Within vdW-DF-cx, HfZrSe3S3 in No. 6 is found to have a mean atomic volume of 21.6 Å³/atom.